First-principles data

| Compound | Symmetry | System | Functional | Work function [eV] |
|---|---|---|---|---|
| Au<sub>4</sub>CuGa(010) surface | No. 65 | 10.9 Å film | vdW-DF-C09 | 4.93 |
| PdAu<sub>3</sub>Sn<sub>6</sub>(001) surface | No. 14 | 4.8 Å film | r2SCAN | 4.53 |
| Heusler TiPd<sub>2</sub>Sn(110) surface | No. 225 | 4.5 Å film | HSE06 | 4.15 |
| La4InGa2 | R-3m | (10-11) surface, 4.5 Å film | LDA | 2.52 |